Simulation summary

[transition-state theory on RPBE//r2SCAN+rVV10] Ge(001)-(2×1), bare except at the reaction site, reaction Cl* + H* → HCl(g) (recombinative desorption) at neighbouring atoms of two dimers in one row (Ge-Cl and Ge-H), slab model with a 2.56 nm² lateral cell (remark: r2SCAN+rVV10 missed its lab check on barriers; the products lie above the transition state): log10 of the rate constant of crossing the barrier in s⁻¹ (300 °C) = 2.8, log10 of the rate constant of crossing the barrier in s⁻¹ (400 °C) = 4.3, log10 of the rate constant of crossing the barrier in s⁻¹ (500 °C) = 5.4
[r2SCAN ΔSCF on r2SCAN+rVV10 geometries] Ru(0001), with a quarter layer of O in hcp hollows (2×2), O atom (in CH3O3S; bonded to S, and to Ru of the surface; one of 3 alike) of reacted MeSO3H (split into CH3O3S (on Ru) and H (on O)), coverage 0.99 per nm² (remark: not checked against measurements; other products may be lower): core-level O 1s binding-energy shift (relative to O bonded to S in gaseous MeSO3H, after adding the adsorbate-free surface's work function) = -0.99 eV, initial-state part of the O 1s shift (relative to O bonded to S in gaseous MeSO3H, after adding the adsorbate-free surface's work function) = 1.82 eV, final-state (screening) part of the O 1s shift (relative to O bonded to S in gaseous MeSO3H, after adding the adsorbate-free surface's work function) = -2.81 eV
[optB88-vdW//rev-vdW-DF2] the reaction Ir(C2H4)(acac)* → Ir(acac)* + C2H4* on Ir(111), acac: acetylacetonate (remark: this method puts whole depositions too far uphill): reaction energy (each species adsorbed separately) = 0.14 eV
[r2SCAN+rVV10] wurtzite ZnO with Be on 16.7% of the cation sites, stress-free, one quasi-random Zn40Be8O48 cell, uniform polarization reversal through the layered hexagonal structure: mean travel of the anions relative to the cations = 1.218 Å, effective charge of an anion over its travel = -1.99 e
[r2SCAN+rVV10] amorphous SiOCN containing 11 atomic percent hydrogen (modeled as Si40O40N18C10H14), one HF molecule, transition state at the bottleneck of one cell, in a ring of 7 Si, 2 N and 5 O atoms, centered 1.57 Å from the nearest atom of the unperturbed glass, shortest contact H–O 1.43 Å (remark: the glass is a bond-switching model; for the intact gas, which may also react with the glass): harmonic wavenumber of the guest with the glass held still (highest mode) = 3190 cm-1, harmonic wavenumber of the guest with the glass held still (2nd highest mode) = 990 cm-1, harmonic wavenumber of the guest with the glass held still (3rd highest mode) = 690 cm-1, harmonic wavenumber of the guest with the glass held still (4th highest mode) = 410 cm-1, harmonic wavenumber of the guest with the glass held still (5th highest mode) = 230 cm-1
[LDA on r2SCAN+rVV10 geometries] a free-standing (-111) film of 6 cation layers cut from monoclinic (P21/c) ZrO2, bare, doped with 2 N for O and 1 O vacancy per 44 Å² cell, dopants in the second cation layer (remark: not checked against measurements): solution energy (taking up NH3 and giving off H2O) = 3.007 eV per N, change on doping in the vacuum-level step (face near the dopants minus far face) = 0.26 eV
[DD-r2SCAN] 4H-CSi, W(Si) center, most favourable atomic arrangement for each defect charge (remark: not checked against measurements): relaxation volume (charge +2, Fermi level at the valence band top) = 5.5 Å³, relaxation volume (charge +2, Fermi level at the conduction band bottom) = 6.4 Å³, slope of the formation energy with tensile biaxial strain in the (001) plane (charge +2, Fermi level at the valence band top) = -256 meV/%, slope of the formation energy with tensile strain under uniaxial stress along [100] (charge +2, Fermi level at the valence band top) = -102 meV/%
[transition-state theory on r2SCAN+rVV10] a-Ta2O5 with an OH site density of 4.7 sites/nm², reaction O-H* + MoCl5 → O-MoCl4* + HCl at a full inhibitor layer of ethanol (bound by EtOH + OH* → C2H5O* + H2O; 4.7 per nm²), less one molecule per cell,, at a gas pressure of 10 Pa, in a 1.27 nm² simulation cell (remark: not checked against measurements; a surface atom is drawn up, over an unknown barrier; from a constrained structure, not a true saddle; one patch of a glass that a learned potential made; the slab has a lower form; the top may be a constrained point on the way into the layer; with estimated vibrations): log10 of the net rate per site in s⁻¹, ignoring competing reactions (250 °C) = 0.0, log10 of the net rate per site in s⁻¹, ignoring competing reactions (400 °C) = 0.0, log10 of the net rate per site in s⁻¹, ignoring competing reactions (550 °C) = 0.0
[r2SCAN+rVV10] (101) surface of α-cristobalite SiO2 with a single-silanol density of 4.9 nm⁻², etch step (*O)3SiBr + HF(g) + H2O(g) → (*O)2SiBrF + *OH + H2O(g) (HF breaking the Si-O back bond, with H2O as the proton's relay), simulation box with 1.63 nm² in-plane area: highest occupied level of the slab (before the step, relative to vacuum) = -7.97 eV, lowest unoccupied level of the slab (before the step, relative to vacuum) = -1.59 eV, highest occupied level of the slab (after the step, with any gaseous product gone, relative to vacuum) = -7.96 eV, lowest unoccupied level of the slab (after the step, with any gaseous product gone, relative to vacuum) = -1.49 eV
[r2SCAN with half a core hole] am-In2O3, O atom (neighbours In at 2.06 Å (which has 5 O), In at 2.15 Å (6 O), In at 2.17 Å (5 O)), no defects, quench #4, broadening = 1 eV, energy calibrated to expt. ZnO peak (remark: not checked against measurements; a learned potential made the glass): peak cross-section of the O K-edge absorption (1st of 3 peaks) = 0.80 Mb, peak cross-section of the O K-edge absorption (2nd of 3 peaks) = 0.91 Mb, peak cross-section of the O K-edge absorption (3rd of 3 peaks) = 0.57 Mb
[HSE06 on r2SCAN geometries] am-Ga2O3, O atom (bonded to 3 Ga; 2.81 Å from the defect) at an O vacancy (charge 0; the missing O was bonded to 2 Ga; nearest metals Ga at 1.3 Å, Ga at 1.6 Å, Ga at 3.0 Å, Ga at 3.5 Å and Ga at 3.7 Å) (remark: such values missed their lab check; a learned potential made the glass; includes a lasting rearrangement of the glass): quadrupole coupling C_Q of ¹⁷O = 5.77 MHz
[ωB97M(2)//PBE0-D3(BJ)] the gas-phase reaction AlH2Cp → AlH + CpH (remark: the same calculation in ωB97M-V missed its lab check): reaction enthalpy at 298 K = 196.8 kJ/mol